We ran r2SCAN+rVV10 on (1,3-cyclohexadiene)(p-cymene)ruthenium adsorbed on a full inhibitor layer of bis(dimethylamino)dimethylsilane (bound by SiMe2(NMe2)2 → SiC6H17N2* + ½ H2; 1.9 per nm²), less one molecule per cell, on bare Ru(0001) surface (1.57 nm² cell) (remark: it binds more strongly between the inhibitors) and found that its shortest adsorbate–surface H–Ru distance (H of the adsorbate, Ru of the surface) is 2.79 Å, its precursor Ru height above the top non-hydrogen atom of the undisturbed layer is 0.3 Å and its q$_{Bader}$ of the adsorbed molecule is -0.09 e.